Computed values

α-aluminum oxide, Ca–Cu defect pair (Ca_Al–Cu_i) by DFT-r2SCAN (remark: the host may rearrange around Ca_Al–Cu_i(-2)) -> E(0/2-) - E_VBM 6.53 eV
Mg3ZnS4 (#215), Zn-site Tm (Tm_Zn) by r2SCAN with HSE06 band edges (remark: further charges may be stable; 4f levels left out) -> E(1+/0) - E_VBM 3.60 eV, donor ionization energy (1+/0) 0.49 eV
Hf3O3N2 (#8), native N interstitial (N_i) by r2SCAN with HSE06 band edges -> acceptor ionization energy (0/1-) 1.82 eV, E_CBM - E(0/1-) 2.60 eV, E(1-/3-) - E_VBM 2.46 eV, E_CBM - E(1-/3-) 1.97 eV
AgCuIn2S4 (#121), Cu-site Mg (Mg_Cu) by r2SCAN with HSE06 band edges (remark: further charges may be stable) -> E(1+/0) - E_VBM 1.07 eV, donor ionization energy (1+/0) 0.01 eV